DFT results

With r2SCAN+rVV10, we obtain for a shorted capacitor of polar (Pca21) Hf0.5Zr0.5O2 (111) between Ir(111) electrodes (6 cation planes thick, ordered alloy, fcc Ir strained to fit the film, abrupt single-domain model, polarization counted from cubic fluorite, with 1/2 O added and 1/2 H added for each outermost cation at its top interface, polarized toward the top interface, at the interface that the polarization points toward) (remark: not checked against measurements; the film reconstructed here) an areal density of O-H bonds of 2.2 per nm², a shortest length of O-H bonds of 1.00 Å and a mean length of O-H bonds of 1.00 Å.
With r2SCAN+rVV10, we obtain for a zero-bias junction of FE Hf₀.₅Zr₀.₅O₂(001) (Pca2_1) with O-terminated IrO₂(100) on both sides (8 cation planes thick, ordered alloy, rutile IrO2 strained to fit the film, abrupt single-domain model, polarization counted from cubic fluorite, with 1/2 O added and 1/2 H added for each outermost cation at its top interface, polarized away from the top interface, at the interface that the polarization points away from) (remark: not checked against measurements; the film reconstructed here) an areal density of O-H bonds of 2.5 per nm², a shortest length of O-H bonds of 0.97 Å and a mean length of O-H bonds of 0.98 Å.